r²SCAN on r²SCAN+rVV10 geometries run on Rh(111) (clean surface), surface Rh atom (bonded to H and 9 Rh, and to Si of the adsorbate; 0.1 Å above the adsorbate-free surface's top heavy atom; one of 2 alike) beside reacted SiH2(NMe2)2 (split into C4H12N2Si (on Rh) and 2 × H (on Rh)), surface concentration Γ = 1.01 nm⁻² (remark: other products may be lower) finished: ground-state q_Bader(Rh) = -0.36 e, q_Bader(Rh) with the core hole (hole charge included) = -0.40 e